Q: What does r²SCAN+rVV10 give for Rb2Co3Ni6In6Sn5 (R-3m)?
A: The ⟨γ⟩_Wulff is 0.35 J/m², the percentage of total facet area from the dominant form in the equilibrium morphology is 80 %, the flatness of the equilibrium crystal shape is 7.21, the particle elongation (Gibbs–Wulff construction) is 1, the Wadell sphericity of the Wulff polyhedron is 0.52 and the formation energy of a 5 nm nanoparticle is -0.052 eV atom⁻¹.